Calculated properties

| crystal | symmetry | case | theory | remark | substitution energy [eV] |
|---|---|---|---|---|---|
| La3Y2ScTe6 | P-1 | I substituting for Te (next to 3 La, 1 Sc and 2 Y), 1 in 18 | DFT-HSE06 | - | 1.40 |
| Al$_2$Ni | I4/mmm | Zn$_{Al}$ center (10-fold site), site fraction 1/20 | DFT-r2SCAN | - | 0.92 |
| Cd3HgTe4 | I-42m | Bi substituting for Te, 1 in 16 | DFT-PBEsol | - | 1.56 |
| In$_2$CdS$_2$Se$_2$ | C2 | Te$_{S}$ center, site fraction 1/10 | DFT-PBEsol | - | 0.59 |
| Pt$_3$ZrS$_3$Se$_5$ | Pm | Cl$_{S}$ center (next to 2 Pt and 1 Zr), site fraction 1/6 | SevenNet-l3i5+D3(BJ) (machine-learned potential) | - | -0.57 |
| Cs2K2OsO4 | C2/m | In substituting for Os, 1 in 4 | r2SCAN+D3(BJ)-ATM | - | 0.66 |
| Ti2AlN | P63/mmc | Co substituting for Ti, 1 in 16 | DFT-r2SCAN | - | 2.63 |
| CoEuGe$_3$ | I4mm | Pb$_{Ge}$ center (6-fold site), site fraction 1/15 | SevenNet-0 (machine-learned potential) | - | 1.12 |
| HgSbP | P3m1 | Bi$_{Sb}$ center, site fraction 1/9 | PET-OMAD-S (machine-learned potential) | - | 0.05 |
| Al$_4$Ga$_3$As$_2$Sb$_5$ | P1 | In$_{Al}$ center (site 3 of 4), site fraction 1/8 | PET-MAD-S 1.6 (machine-learned potential) | - | 0.28 |
| Al$_2$CuCr | P4/mmm | Ti$_{Cr}$ center, site fraction 1/8 | r2SCAN+rVV10 | - | -0.71 |
| TaPO$_5$ | P4/nmm | As$_{P}$ center, site fraction 1/8 | DFT-PBEsol | - | 4.18 |
| hexagonal WSi$_2$ | - | La$_{W}$ center, site fraction 1/9 | DFT (LDA) | doubtful: it includes the strain energy of another functional's geometry | 3.71 |
| Sn$_3$Ag$_7$Au$_2$ | Amm2 | Ga$_{Sn}$ center (next to 6 Ag and 6 Sn), site fraction 1/9 | r2SCAN+SOC | doubtful: it includes the strain energy of another functional's geometry | -0.45 |
| GaRu$_2$La$_5$ | Fmmm | Pb$_{Ga}$ center, site fraction 1/4 | DFT-HSE06 | doubtful: the cells may differ in a second way, such as a distortion that only some of them made, so their differences needn't come from the stated change | -0.70 |
| BiTi$_2$ | I4/mmm | Pb$_{Bi}$ center, site fraction 1/10 | DFT-HSE06 | doubtful: it includes the strain energy of another functional's geometry | 0.47 |
| Ag$_3$Ca$_3$As$_2$Sb | P31m | Au$_{Ag}$ center, site fraction 1/18 | r2SCAN+SOC | doubtful: it includes the strain energy of another functional's geometry | -0.12 |
| Al$_3$Ru$_2$ | I4/mmm | Ag$_{Ru}$ center, site fraction 1/10 | mBEEF | doubtful: it includes the strain energy of another functional's geometry | 1.72 |
| TaPd3 | P21/m | Cu substituting for Pd (site 4 of 4), 1 in 24 | WC | doubtful: it includes the strain energy of another functional's geometry | 0.80 |
| Bi$_2$MgBa$_2$ | C2/c | In$_{Mg}$ center, site fraction 1/6 | DFT-r2SCAN | - | 0.96 |
| Zn$_7$CdS$_5$Se$_3$ | P3m1 | Sb$_{S}$ center (site 2 of 5), site fraction 1/15 | r2SCAN+D4 | - | 3.13 |
| TiTa$_2$C$_3$ | P$\bar{3}$m1 | N$_{C}$ center (site 4 of 4), site fraction 1/24 | SCAN+rVV10 | doubtful: it includes the strain energy of another functional's geometry | -1.12 |
| AlNi$_4$Zr$_5$ | P4/m | Nb$_{Zr}$ center (4-fold site), site fraction 1/15 | DFT (LDA) | doubtful: it includes the strain energy of another functional's geometry | 0.69 |
| RaFAt | P4/nmm | Cl$_{F}$ center, site fraction 1/8 | PET-MAD-S 1.6 (machine-learned potential) | - | 2.36 |
| PbSnS2 | R-3m | Cu substituting for Sn, 1 in 8 | PET-OMat-S (machine-learned potential) | - | 0.86 |
| Mo$_3$TaS$_4$Se$_4$ | - | Te$_{S}$ center (site 2 of 4) in a sheet, site fraction 1/12 | r2SCAN+SOC | doubtful: it includes the strain energy of another functional's geometry | 1.18 |
| AlY$_3$C | Pm$\bar{3}$m | N$_{C}$ center, site fraction 1/8 | MACE-MPA-0 (machine-learned potential) | - | -2.48 |
| Sr2Au4ZnSi3 | C222 | Ge substituting for Si (5-fold site), 1 in 9 | SevenNet-l3i5 (machine-learned potential) | - | -0.02 |
| ordered Sc$_{0.5}$In$_{0.5}$N | C2/c | Si$_{N}$ center (next to 3 In and 3 Sc), site fraction 1/16 | SCAN+rVV10 | doubtful: it includes the strain energy of another functional's geometry | 6.16 |
| CdGa5Al5O16 | Cm | Sn substituting for Ga (site 3 of 4), 1 in 5 | DFT-r2SCAN | - | 3.16 |
| Rh$_4$LaSr$_2$Sb$_3$ | C222 | Ru$_{Rh}$ center (site 1 of 3), site fraction 1/12 | MS1 | doubtful: it includes the strain energy of another functional's geometry | 0.71 |
| Cu$_2$Y$_2$Te | P$\bar{6}$m2 | Co$_{Cu}$ center (site 2 of 2), site fraction 1/12 | GAM | doubtful: it includes the strain energy of another functional's geometry | 0.36 |